PdFeOTe (No. 129) was studied in DFT (PBEsol), where its ΔE$_{f}$ equals -0.53 eV/atom.
TaNb$_{3}$Ni$_{2}$ (No. 38) (biaxially strained by -1.6% in the (100) plane) was studied in HISS, where its atomic volume equals 15.1 Å^3/atom.